r2SCAN+rVV10 with HSE06 band edges predicts that I-42d CdGeAs2(101) contacted by Fd-3m NdMg2(100) (remark: this method failed a lab check: a barrier's change between two metals on one substrate; 4f levels left out) has a Schottky barrier height for electrons of 0.20 eV and a Schottky barrier height for holes of 0.26 eV.

r2SCAN+rVV10 predicts that P21/c ZrO2(110) on I41/amd NbBO4(110) has a work of separation of 1.18 J m⁻², a shortest interatomic distance across the interface of 1.77 Å and an interface dipole of -0.89 eV.

r2SCAN with HSE06 band edges predicts that AlGaN2(0001) contacted by VN (remark: this method failed its lab check) has a Schottky barrier height for electrons of 1.84 eV and a Schottky barrier height for holes of 2.35 eV.

r2SCAN+rVV10 gives P41212 SiO2(001) on Fm-3m Ni(100) (remark: an idealized interface; this method failed its lab check) a relaxed-ion A/C of the interface of -2.4 m²/F and a relaxed-ion equivalent oxide thickness change ΔEOT of -0.8 Å.

r2SCAN+rVV10 with HSE06 band edges predicts that the R-3m RbErO2(0001)/Fd-3m ZnGa2O4(111) heterojunction (remark: 4f levels left out) has a valence band offset E_v(RbErO2) − E_v(ZnGa2O4) of 1.53 eV and a conduction band offset E_c(RbErO2) − E_c(ZnGa2O4) of 2.20 eV.

r2SCAN+rVV10 gives Fm-3m CoSi2(110) on Pca21 ZrO2(110) (remark: this method failed a lab check: work of separation) a work of separation of 1.81 J m⁻².

r2SCAN with HSE06 band edges predicts that H-terminated diamond(001) contacted by PtCoO2 (remark: this method failed its lab check) has a Schottky barrier height for electrons of 4.89 eV and a Schottky barrier height for holes of 0.40 eV.

r2SCAN+rVV10 with HSE06 band edges gives the P-4m2 AlInAs2(001) [zincblende (100)]/Fd-3m ZnFe2O4(100) heterojunction a valence band offset E_v(AlInAs2) − E_v(ZnFe2O4) of 1.95 eV and a conduction band offset E_c(AlInAs2) − E_c(ZnFe2O4) of 0.47 eV.

r2SCAN+rVV10 predicts that I-42d ZnSnAs2(100)/F-43m InAs(100), lattice match 3 has a shortest interatomic distance across the interface of 2.45 Å.

r2SCAN+rVV10 gives F-43m CdSe(100) on I-42d CuAlTe2(001), fit 2 (remark: not checked against measurements) a valence band offset E_v(CdSe) − E_v(CuAlTe2) of -1.27 eV and a conduction band offset E_c(CdSe) − E_c(CuAlTe2) of -1.91 eV.

r2SCAN+rVV10 with HSE06 band edges gives the Pnma SrCaSn(101)/Pmn21 Cu2MgSiS4(110) heterojunction a valence band offset E_v(SrCaSn) − E_v(Cu2MgSiS4) of 2.34 eV and a conduction band offset E_c(SrCaSn) − E_c(Cu2MgSiS4) of -0.15 eV.

r2SCAN meta-GGA predicts that YGa2 on Si(001) has an areal energy density of the interface of 0.69 J m⁻².

HSE06 with spin–orbit coupling gives Al0.75Ga0.25As0.375Sb0.625/GaAs0.75Sb0.25 on InP(001) a conduction band offset E_c(GaAs0.75Sb0.25) − E_c(Al0.75Ga0.25As0.375Sb0.625) of -0.685 eV, a valence band offset E_v(Al0.75Ga0.25As0.375Sb0.625) − E_v(GaAs0.75Sb0.25) of -0.124 eV, a calculated E_g(Al0.75Ga0.25As0.375Sb0.625) of 1.409 eV and a calculated E_g(GaAs0.75Sb0.25) of 0.600 eV.

r2SCAN with HSE06 band edges gives Cd2SeTe(001) contacted by LaGe (remark: this method failed its lab check) a Schottky barrier height for electrons of -0.33 eV and a Schottky barrier height for holes of 1.42 eV.

r2SCAN meta-GGA gives 4H-SiC(000-1) contacted by TiSi an areal energy density of the interface of 1.87 J m⁻².

r2SCAN meta-GGA gives AlGaAs2(001) contacted by IrTe2 an areal energy density of the interface of 0.70 J m⁻².

r2SCAN+rVV10 gives the interface between TiAl(101) and ZrSi2(111) (C49 structure) (remark: this method failed its lab check) a work of separation of 3.02 J m⁻², a work of adhesion (limited to the metal's work of cohesion) of 3.02 J m⁻² and a Young–Dupré contact angle of 62 °.

r2SCAN+rVV10 predicts that C2/m TaAs2(20-1)/P63mc BeO(10-10) (remark: this method failed a lab check: work of separation) has a work of separation of 0.49 J m⁻².

r2SCAN+rVV10 with HSE06 band edges predicts that Sb(0001) on CaWO4(001) (scheelite structure) has a Schottky barrier height for electrons of 1.22 eV.

r2SCAN meta-GGA predicts that a crystalline TiC/amorphous HfO2 stack (remark: a learned potential made the glass; this method failed its lab check) has an effective work function of the metal on the dielectric of 4.832 eV.

r2SCAN+rVV10 gives Pt(111) on SnO2-ended BaSnO3(001) (cubic perovskite structure) (remark: this method failed a lab check: a work of adhesion's change between two substrates) a work of separation of 1.80 J m⁻², a work of adhesion (limited to the metal's work of cohesion) of 1.80 J m⁻² and a Young–Dupré contact angle of 98 °.

r2SCAN with HSE06 band edges predicts that β-Ga2O3(001) contacted by TiB (remark: this method failed its lab check) has a Schottky barrier height for electrons of -0.13 eV and a Schottky barrier height for holes of 4.32 eV.

r2SCAN+rVV10 predicts that the interface between Ni(001) and PbO(001) (litharge structure) (remark: this method failed a lab check: a work of adhesion's change between two substrates) has a work of separation of 1.09 J m⁻², a work of adhesion (limited to the metal's work of cohesion) of 1.09 J m⁻² and a Young–Dupré contact angle of 129 °.

r2SCAN meta-GGA predicts that an Au3Be/amorphous Al2O3 stack (remark: a learned potential made the glass; this method failed a lab check: effective work function on HfO₂) has an effective work function of the metal on the dielectric of 4.330 eV.

r2SCAN+rVV10 predicts that I4/mmm K2MgH4(001) on Pnma BaCeO3(010) has a work of separation of 0.42 J m⁻², a shortest interatomic distance across the interface of 2.66 Å and an interface dipole of -0.10 eV.

r2SCAN+rVV10 with HSE06 band edges predicts that P-6m2 InSe(0001) on R3c BaB2O4(11-20) has a valence band offset E_v(InSe) − E_v(BaB2O4) of 1.34 eV and a conduction band offset E_c(InSe) − E_c(BaB2O4) of -4.29 eV.

r2SCAN+rVV10 with HSE06 band edges predicts that I41/amd TiO2(101) contacted by Fm-3m Au(111) (remark: this method failed a lab check: a barrier's change between two metals on one substrate) has a Schottky barrier height for electrons of 0.29 eV and a Schottky barrier height for holes of 3.30 eV. As measured, Au on TiO2 has a Schottky barrier for electrons of 0.95 eV (298 K, 35 nm sputtered Au, in air, barrier raised by adsorbed oxygen, current-voltage).

r2SCAN+rVV10 gives Pm-3m HoHg(100)/R-3m BaTiF6(10-10) a shortest interatomic distance across the interface of 2.17 Å and an interface dipole of -1.07 eV.

r2SCAN with HSE06 band edges predicts that YTe on ZnTe(110) (remark: this method failed its lab check) has a Schottky barrier height for electrons of 0.87 eV and a Schottky barrier height for holes of 1.09 eV.

r2SCAN+rVV10 predicts that Pm-3m TiIr3(100)/Pnma MoO3(100) has a shortest interatomic distance across the interface of 2.14 Å and an interface dipole of -1.45 eV.

r2SCAN+rVV10 gives P6/mmm YGa2(11-20)/Cmm2 V2MoO8(010) a shortest interatomic distance across the interface of 2.23 Å and an interface dipole of -1.62 eV.

r2SCAN meta-GGA predicts that β-Ga2O3(100) contacted by MgEr has an areal energy density of the interface of -4.91 J m⁻².